Q: What does DFT (LDA) give for Au substituting for Pt in CoPtSi2 (Pmc21) (25% Au)?
A: The density of electronic states g(E) within roughly 0.4 eV on either side of the Fermi level is 0.266 states/eV per atom.

Task: estimate the rev-vdW-DF2 result for a neutral Ta-site vacancy in TaWS2Se2 (P3m1, no. 156) (24 atoms/cell).
Answer: density of electronic states g(E) within roughly 0.4 eV on either side of the Fermi level 0.207 states/eV per atom

Q: What does PW91 give for Ti2GeSi3 (C2, no. 5)?
A: The density of electronic states g(E) within roughly 0.4 eV on either side of the Fermi level is 0.363 states/eV per atom.

Task: estimate the optB88-vdW result for PtPdSe4 (P2/m, no. 10).
Answer: density of electronic states g(E) within roughly 0.4 eV on either side of the Fermi level 0.360 states/eV per atom

Q: What does DFT-PBEsol give for an As atom occupying a Ge lattice site (site 1 of 12) in Ge3C (Cm, no. 8) (site fraction 1/36) (remark: doubtful: it relaxed to a cell whose proportions differ from the given one's by over 8%)?
A: The density of electronic states g(E) within roughly 0.4 eV on either side of the Fermi level is 0.163 states/eV per atom.

Q: What does DFT-r2SCAN give for a Ga atom occupying a Ge lattice site (site 1 of 3) in GeC (germanium carbide) (C2, no. 5) (site fraction 1/15)?
A: The density of electronic states g(E) within roughly 0.4 eV on either side of the Fermi level is 0.236 states/eV per atom.

Task: estimate the DFT (LDA) result for a Pd atom occupying a Pt lattice site in NiPt (R-3m, no. 166) (site fraction 1/16).
Answer: density of electronic states g(E) within roughly 0.4 eV on either side of the Fermi level 1.455 states/eV per atom, spin polarisation near the Fermi level -43.66 %, cell spin magnetic moment 15 μ_B and maximum local spin moment 0.724 μ_B

Task: estimate the WC result for Mn2FeSSe2 (P3m1, no. 156).
Answer: density of electronic states g(E) within roughly 0.4 eV on either side of the Fermi level 0.742 states/eV per atom, spin polarisation near the Fermi level -15.87 % and maximum local spin moment 4.194 μ_B

Q: What does DFT-PBEsol give for a neutral Sb-site vacancy in InAlNSb (R3m, no. 160) (28 atoms/cell)?
A: The density of electronic states g(E) within roughly 0.4 eV on either side of the Fermi level is 0.206 states/eV per atom.

Task: estimate the DFT-PBE result for O substituting for C in HfTiC2 (R-3m) (1 in 14).
Answer: density of electronic states g(E) within roughly 0.4 eV on either side of the Fermi level 0.172 states/eV per atom

Task: estimate the DFT-PBE result for a sheet of HfZrSn2Se8.
Answer: density of electronic states g(E) within roughly 0.4 eV on either side of the Fermi level 0.209 states/eV per atom

Q: What does DFT-PBEsol give for the neutral Cu interstitial in BAlSb2 (R3m, no. 160) (28 atoms/cell)?
A: The density of electronic states g(E) within roughly 0.4 eV on either side of the Fermi level is 0.172 states/eV per atom.

Q: What does DFT-PBE give for Pd4Ag5Sn3 (P3m1, no. 156)?
A: The density of electronic states g(E) within roughly 0.4 eV on either side of the Fermi level is 0.350 states/eV per atom.

Task: estimate the WC result for a N atom occupying an O lattice site in PdCoO2 delafossite (N doping level: 7.14%) (remark: doubtful).
Answer: density of electronic states g(E) within roughly 0.4 eV on either side of the Fermi level 0.498 states/eV per atom

Task: estimate the DFT-PBE result for Au substituting for Tl in Zr3Tl (Pm-3n) (1 in 8).
Answer: density of electronic states g(E) within roughly 0.4 eV on either side of the Fermi level 0.871 states/eV per atom

Task: estimate the DFT-PBE result for a neutral Mn vacancy in CsCl-type MnHg (Pm-3m) (32-atom cell).
Answer: density of electronic states g(E) within roughly 0.4 eV on either side of the Fermi level 0.630 states/eV per atom, spin polarisation near the Fermi level -2.20 %, cell spin magnetic moment 4.184 μ_B and maximum local spin moment 3.980 μ_B

Task: estimate the rev-vdW-DF2 result for a neutral Te-site vacancy (site 3 of 3) in Nb2W2Se5Te3 (P3m1, no. 156) (36 atoms/cell).
Answer: density of electronic states g(E) within roughly 0.4 eV on either side of the Fermi level 0.458 states/eV per atom

Task: estimate the DFT-PBEsol result for an O atom occupying a B lattice site in CrB (chromium monoboride) (Cmcm, no. 63) (site fraction 1/12).
Answer: density of electronic states g(E) within roughly 0.4 eV on either side of the Fermi level 0.677 states/eV per atom

Task: estimate the DFT-PBE result for LiCo3Fe3Si3Ge (R3m, no. 160).
Answer: density of electronic states g(E) within roughly 0.4 eV on either side of the Fermi level 0.763 states/eV per atom, spin polarisation near the Fermi level -44.32 %, maximum local spin moment 1.773 μ_B and mixing enthalpy with respect to R3m LiCo3Fe3Ge4 and R3m LiCo3Fe3Si4 3.502 meV per atom

Q: What does r²SCAN+rVV10 give for SnSi3Ge4 (P3m1, no. 156)?
A: The density of electronic states g(E) within roughly 0.4 eV on either side of the Fermi level is 0.075 states/eV per atom.

Task: estimate the DFT-PBE result for IrPtNiAl3 (P4mm, no. 99).
Answer: density of electronic states g(E) within roughly 0.4 eV on either side of the Fermi level 0.336 states/eV per atom

Task: estimate the DFT-r2SCAN result for Si3C (R3m, no. 160).
Answer: density of electronic states g(E) within roughly 0.4 eV on either side of the Fermi level 0.162 states/eV per atom

Task: estimate the DFT-PBEsol result for V substituting for Sc in rock-salt ScN (Fm-3m) (1 in 16) (remark: doubtful).
Answer: density of electronic states g(E) within roughly 0.4 eV on either side of the Fermi level 0.165 states/eV per atom and spin polarisation near the Fermi level 17.38 %

Task: estimate the DFT-PBE result for a neutral Ge-site vacancy (site 2 of 4) in SnSiGe2 (P3m1, no. 156) (32 atoms/cell).
Answer: density of electronic states g(E) within roughly 0.4 eV on either side of the Fermi level 0.216 states/eV per atom